DFT results

[RPBE ΔSCF on r²SCAN+rVV10 geometries] adsorbate-free Mo(110), C atom (bonded to 2 H, N and C; one of 3 alike) of intact adsorbed NEt3, 0.89 nm⁻² coverage (remark: its lab check passed, but had no case like this): binding energy of the C 1s photoemission line (zero at the Fermi level, calibrated using one measured line) = 285.78 eV
[PBE0-D3(BJ)//ωB97X-D3(BJ)] electron-attachment-induced fragmentation of vapor-phase TaFCl2 into TaFCl⁻ and neutral Cl (remark: not checked against measurements; a ground state's spin is unsure): thermochemical threshold at 0 K = 3.52 eV